Computed values

Task: estimate the rev-vdW-DF2 result for vacancy-ordered double perovskite Cs2TeBr6.
Answer: E_form -1.1 eV atom⁻¹

Task: estimate the r²SCAN result for Th2NiCu in Fm-3m.
Answer: V/N 22 Å³/atom

Task: estimate the r2SCAN with spin-orbit coupling, ΔSCF scaled to measurement result for K3LuI6 in R-3, #148 (ion: Sb3+).
Answer: E_abs(Sb³⁺, A band) 2.9 eV

Task: estimate the RPBE result for a LaNiAl(100) slab in C2/m, #12 (remark: on (100), nearest to Al).
Answer: dissociative adsorption barrier of gas-phase N2 (RPBE) 0.37 eV, RPBE energy barrier for N2 dissociation from the molecularly adsorbed state 0.57 eV and RPBE energy of N2 fragments coadsorbed on neighboring sites -1.83 eV

Q: What does r²SCAN give for U2ScTiSi2 in P4/nmm?
A: The computed band gap is 0.0 eV.

Task: estimate the PBEsol result for Ba2ThAs2 in P-3m1, #164.
Answer: mass density 5.80 g/cc and D(EF) 0.57 per eV per atom

Q: What does r²SCAN give for La6Y3Ni6H in R-3 (no spin)?
A: The V/N is 23 Å³/atom.

Task: estimate the r²SCAN result for LiIn(CN2)2 in Pbcn, #60.
Answer: V/N 12 Å³/atom

Q: What does HSE06 give for KBiO2 in C2/c, #15?
A: The computed band gap is 2.6 eV.

Q: What does r²SCAN give for Cs2SiF6 in Fm-3m?
A: The magnetic moment per atom is 0.0 μB per atom.

Task: estimate the r²SCAN result for NiRhSi in P-62m, #189.
Answer: magnetic moment per atom 0.0 μB per atom

Task: estimate the r2SCAN+rVV10 result for Zr4Te3 in C2/m, #12.
Answer: magnetic moment per atom 0.0 μB per atom

Task: estimate the r2SCAN+rVV10 result for KLuSnO4 in P21/c, #14.
Answer: mass density 6.98 g/cc, formation energy with respect to competing phases 10 meV atom⁻¹ and atomisation energy per atom 5.54 eV atom⁻¹

Task: estimate the r2SCAN+U result for Na2FeO4 in Cmcm, #63.
Answer: mass density 2.94 g/cc and formation energy with respect to competing phases 127 meV atom⁻¹

Task: estimate the r²SCAN result for Cs2Li3F5 in P321, #150.
Answer: V/N 19 Å³/atom

Q: What does PBE electron-phonon scattering with PBE bands corrected to HSE06, in an energy-diffusion equation give for a 10-µm-thick 2H-AlN drift layer doped to 6 × 10¹⁶ cm⁻³?
A: The drift velocity of electrons at breakdown is 0.699 10⁷ cm/s.

Task: estimate the r2SCAN+rVV10 result for the (100) surface of CsAuGa2Al4 in P4/mmm.
Answer: work function φ 3.6 eV

Task: estimate the r²SCAN result for SrCa2Si2O7 in I4/mmm, #139.
Answer: E_form -3.1 eV atom⁻¹

Q: What does HSE06+D3 give for BeAl2As2I2 in P-421m, #113?
A: The magnetic moment per atom is 0.0 μB per atom.

Q: What does r²SCAN give for Pr2NiAs2 in P63/mmc, #194?
A: The E_form is -1.4 eV atom⁻¹.

Task: estimate the PBEsol result for Al2PAs on −1.2%-strained SiGe3 (cation first, with As–Zn pairs).
Answer: absolute barrier strain 0.451 %

Q: What does HSE06 give for KBaP7 in P21/m, #11?
A: The computed band gap is 2.3 eV.

Task: estimate the PBE result for BaY4Ga5 in Cmcm.
Answer: magnetic moment per atom 0.0 μB per atom

Task: estimate the PBEsol result for GaN: GaN with 2 Mg, 1 O and 2 H added, and 2 Ga and 1 N removed, in charge state −1, structure 434a8d.
Answer: E_rel (start = 0) -2.52 eV

Task: estimate the r2SCAN+rVV10 result for a ScAu2(110) slab in I4/mmm, #139.
Answer: work function φ 4.3 eV

Task: estimate the r²SCAN result for CuMg2O2F in R-3m.
Answer: mass density 3.89 g/cc, formation energy with respect to competing phases 142 meV atom⁻¹ and atomisation energy per atom 4.74 eV atom⁻¹

Q: What does PET-MAD, on structures that it relaxed and DFT didn't give for a Rh2Sb(100) slab in Pnma, #62 (remark: on (100), with the saddle 0.67 eV below the gas)?
A: The dissociative adsorption barrier of gas-phase H2 (MLIP, on MLIP-relaxed structures) is 0.00 eV.

Q: What does r²SCAN give for a fluorite-type CuAl2(331) slab?
A: The surface energy γ is 1.5 J m-2.

Q: What does HSE06 give for Ca4SiN4 in P21/c, #14?
A: The computed smallest direct gap is 2.46 eV.

Q: What does RPBE give for the (110) surface of chalcopyrite CuAlS2 in I-42d?
A: The Ead of H using RPBE is 0.60 eV, the E_ads of CO (RPBE) is -0.47 eV and the ΔE_H* − ΔE_CO* from RPBE is 1.07 eV.

Task: estimate the r2SCAN+rVV10 result for MgZnSeS in P3m1, #156.
Answer: mass density 3.70 g/cc, formation energy with respect to competing phases 39 meV atom⁻¹ and atomisation energy per atom 3.54 eV atom⁻¹

Task: estimate the r2SCAN+rVV10 result for TaRuH in Pmma, #51.
Answer: mass density 14.20 g/cc, atomisation energy per atom 6.02 eV atom⁻¹ and D(EF) 0.64 per eV per atom